Calculations on brittle cleavage parallel to the (211) crystallographic plane of strontium fluoride (Fm-3m, No. 225) (fluorite structure, cleaved between atomic layers 1.18 Å apart, both surfaces terminated by Sr and F) with r2SCAN+rVV10 on r2SCAN geometries (remark: not checked against measurements) yield a rigid W_sep (both faces together, unrelaxed) of 2.63 J/m² and an ideal cleavage strength (rigid separation, estimated at the opening where the r2SCAN stress peaks) of 12.9 GPa.